According to DFT (PBE), a sheet of BaGeO2 (on the lattice of PbGeO2) has a mean nearest-neighbour distance of 2.038 angstrom, an out-of-plane distance between the outermost atoms of 2.847 angstrom and a mean distance between the barium site and the 3 closest atoms of 2.624 angstrom. According to rVV10, trigonal ordered WSe1.5Te0.5 (P-3m1, #164) ([1-100], [11-20] shear strain component = +5.4%) has a mean nearest-neighbour distance of 2.590 angstrom, a shortest Se nearest-neighbour distance of 2.560 angstrom and a largest Se–ligand distance in the first coordination shell of 2.608 angstrom. According to DFT (PBEsol), rhombohedral K4InTaCl12 (R-3m, #166) (+3% biaxial strain in (0001), no Poisson relaxation) has a mean nearest-neighbour distance of 2.594 angstrom, a shortest Ta nearest-neighbour distance of 2.358 angstrom and a largest Ta–ligand distance in the first coordination shell of 2.358 angstrom. At the DFT (PBE) level, an ultrathin sheet of HfVS2Se2 shows a mean nearest-neighbour distance of 2.479 angstrom, an out-of-plane distance between the outermost atoms of 3.171 angstrom, an a-axis lattice constant of 3.514 angstrom, a length of lattice vector b of 6.114 angstrom and a mean distance between the vanadium site and the 6 closest atoms of 2.501 angstrom. According to DFT (PBE), trigonal Sc2YN3 (P-3m1, #164) (lattice parameters set to Sc2InN3 values) has a mean nearest-neighbour distance of 2.283 angstrom and a mean distance between the yttrium site and the 6 closest atoms of 2.356 angstrom. According to DFT (PBEsol), hexagonal LaInGa (P-6m2, #187) (+1.5% biaxial strain in (10-10), no Poisson relaxation) has a mean nearest-neighbour distance of 2.881 angstrom, a shortest In nearest-neighbour distance of 2.615 angstrom and a largest In–ligand distance in the first coordination shell of 2.628 angstrom. At the DFT (PBEsol) level, orthorhombic ZrTi2VSi4 (Pmmm, #47) ([100], [010] shear strain component = +1.5%) shows a mean nearest-neighbour distance of 2.570 angstrom, a shortest Ti nearest-neighbour distance of 2.525 angstrom and a largest Ti–ligand distance in the first coordination shell of 2.941 angstrom. According to DFT (PBEsol), an ultrathin sheet of TiSSe (lattice parameters set to ZrSSe values) has a mean nearest-neighbour distance of 2.502 angstrom, an out-of-plane distance between the outermost atoms of 2.942 angstrom and a mean distance between the titanium site and the 6 closest atoms of 2.527 angstrom. At the DFT (PBE) level, trigonal Hg2Zn2S3Te (P3m1, #156) ([1-100], [0001] shear strain component = +6.75%) shows a mean nearest-neighbour distance of 2.497 angstrom, a shortest Zn nearest-neighbour distance of 2.368 angstrom and a largest Zn–ligand distance in the first coordination shell of 2.686 angstrom. At the DFT (PBE) level, Hg2WO4 (I4/mmm) (on the lattice of Hg2CrO4) shows a mean nearest-neighbour distance of 2.050 angstrom and a mean distance between the tungsten site and the 4 closest atoms of 1.785 angstrom. According to DFT (PBE), rhombohedral SnPbSi6 (R3m, #160) (lattice parameters set to SnGeSi6 values) has a mean nearest-neighbour distance of 2.400 angstrom and a mean distance between the lead site and the 4 closest atoms of 2.602 angstrom. According to DFT (PBE), cubic ordered Mg0.75Zn0.25O (Pm-3m, #221) (under uniaxial strain of +1% in the [110] direction, other dimensions fixed) has a mean nearest-neighbour distance of 2.136 angstrom, a shortest Zn nearest-neighbour distance of 2.136 angstrom and a largest Zn–ligand distance in the first coordination shell of 2.147 angstrom.